Computed values

A surface Ti atom (bonded to 5 N, and to Al of the adsorbate; 0.1 Å below the adsorbate-free surface's top heavy atom) beside the adsorbed product of the step AlMe3 → AlMe2* + Me* on pristine TiN (100) facet (adsorption density 0.86 nm⁻²) was studied in r2SCAN ΔSCF on r2SCAN+rVV10 geometries (remark: its lab check passed, but had no case like this; the program warned about the relaxation's electronic state; the product may have lower forms), where its core-level Ti 2p3/2 binding-energy shift (relative to the substrate's own line) equals -0.07 eV, its initial-state part of the Ti 2p3/2 shift (relative to the substrate's own line) equals -0.20 eV and its final-state (screening) part of the Ti 2p3/2 shift (relative to the substrate's own line) equals 0.13 eV. the abstraction reaction SnCl2 + SiCl3 → SnCl + SiCl4 in the gas phase was studied in ωB97M-V//ωB97X-D3(BJ), where its Eckart tunneling factor at the highest transition state (100 °C) equals 1, its Eckart tunneling factor at the highest transition state (200 °C) equals 1, its Eckart tunneling factor at the highest transition state (300 °C) equals 1 and its Eckart tunneling factor at the highest transition state (400 °C) equals 1. A fluorine divacancy in fluorite calcium difluoride (charge 0, atom: Ca with 6 F at 2.34 to 2.35 Å, 2.4 Å from the defect) was studied in r2SCAN ΔSCF (remark: such values missed their lab check, which had only other elements), where its core-level Ca 2p binding-energy shift (relative to the perfect crystal) equals -1.70 eV, its initial-state part of the Ca 2p shift (relative to the perfect crystal) equals -0.29 eV and its final-state (screening) part of the Ca 2p shift (relative to the perfect crystal) equals -1.41 eV. Within PBEsol on HSE06 geometries, P on Si's site in ZrSiO4 in I41/amd (charge -2, spin 1/2, about C1 symmetry, nucleus: O with 1 Si at 1.66 Å and 2 Zr at 2.08 to 2.31 Å, 2.87 Å from the atom with the most spin) (remark: this charge is never the stable one; the sign means little, as η is near 1) is found to have a quadrupole coupling eQVzz/h of ¹⁷O of 2.70 MHz.